First-principles data

α-Al2O3, complex formed by an Y substitutional on Al and a C substitutional on O, charge 0, spin 1, about C1 symmetry, nucleus: O with 3 Al at 1.83 to 2.02 Å and 1 Y at 2.26 Å, 2.69 Å from the atom with the most spin; HSE06; ¹⁷O principal hyperfine coupling constant (smallest in magnitude) -8.10 MHz; intermediate-magnitude principal value of the ¹⁷O hyperfine tensor -8.15 MHz; principal component of A(¹⁷O) with the largest absolute value -21.4 MHz; core-polarisation term of the isotropic ¹⁷O HFCC 3.24 MHz
baddeleyite-type HfO2, complex formed by a Ta substitutional on Hf and a Sc substitutional on Hf, charge -1, spin 1/2, about C1 symmetry, nucleus: O with 1 Ta at 2.02 Å and 2 Hf at 2.07 to 2.12 Å, 2.02 Å from the atom with the most spin; HSE06; ¹⁷O principal hyperfine coupling constant (smallest in magnitude) -2.65 MHz; intermediate-magnitude principal value of the ¹⁷O hyperfine tensor 6.31 MHz; principal component of A(¹⁷O) with the largest absolute value 8.37 MHz; core-polarisation term of the isotropic ¹⁷O HFCC 0.70 MHz
monoclinic ZrO2 (P2_1/c, No. 14), complex formed by a Si substitutional on Zr and a La substitutional on Zr, charge 0, spin 1/2, about C1 symmetry, nucleus: O with 1 O at 2.13 Å and 3 Zr at 2.19 to 2.27 Å, with the most spin; HSE06 (remark: a lower, rearranged state exists); ¹⁷O principal hyperfine coupling constant (smallest in magnitude) 46.1 MHz; intermediate-magnitude principal value of the ¹⁷O hyperfine tensor 47.7 MHz; principal component of A(¹⁷O) with the largest absolute value -286 MHz; core-polarisation term of the isotropic ¹⁷O HFCC 95.6 MHz
ordered Hf0.5Zr0.5O2 (Pc, No. 7), Au substitutional on Hf, polar orthorhombic phase, Hf and Zr in alternate (001) planes, charge -2, spin 1/2, about C1 symmetry, nucleus: O with 2 Zr at 2.13 to 2.19 Å, 1 Hf at 2.20 Å and 1 Au at 2.22 Å, 2.22 Å from the atom with the most spin; HSE06; ¹⁷O principal hyperfine coupling constant (smallest in magnitude) -47.8 MHz; intermediate-magnitude principal value of the ¹⁷O hyperfine tensor -47.9 MHz; principal component of A(¹⁷O) with the largest absolute value -91.1 MHz; core-polarisation term of the isotropic ¹⁷O HFCC 11.5 MHz
monoclinic Ga2O3, complex formed by Li at an interstitial site and a Ca substitutional on Ga, charge +1, spin 1/2, on the Ga site with 6 O at a mean 2.00 Å, about C1 symmetry, nucleus: O with 3 Ga at 1.84 to 1.97 Å, 2.78 Å from the atom with the most spin; HSE06; ¹⁷O principal hyperfine coupling constant (smallest in magnitude) -2.35 MHz; intermediate-magnitude principal value of the ¹⁷O hyperfine tensor -2.62 MHz; principal component of A(¹⁷O) with the largest absolute value -37.6 MHz; core-polarisation term of the isotropic ¹⁷O HFCC 9.71 MHz
α-quartz SiO2 (P3_221, No. 154), complex formed by F at an interstitial site and a S substitutional on O, charge 0, spin 1/2, about C1 symmetry, nucleus: O with 2 Si at 1.61 Å, 3.26 Å from the atom with the most spin; HSE06; ¹⁷O principal hyperfine coupling constant (smallest in magnitude) -2.29 MHz; intermediate-magnitude principal value of the ¹⁷O hyperfine tensor -2.31 MHz; principal component of A(¹⁷O) with the largest absolute value -5.53 MHz; core-polarisation term of the isotropic ¹⁷O HFCC 0.63 MHz